Simulation summary

aqueous-phase [Rh(CH3N5)(OH)(H2O)4]2+ (octahedral, singlet, ligand bound by 1 ring N, protonated at ring N; ligand, in any protonation state: 5-aminotetrazolate) was studied in ωB97M-V/SMD//B3LYP-D4 with no outer waters, where its IAO net charge q(Rh) equals 1.35 e, its intrinsic atomic orbital charge on the 5-aminotetrazolate ligand equals 0.30 e, its IAO group charge averaged over the water ligands equals 0.21 e, its IAO charge on the hydroxide ligand equals -0.49 e and its IAO partial charge of the most positively charged hydrogen atom equals 0.451 e.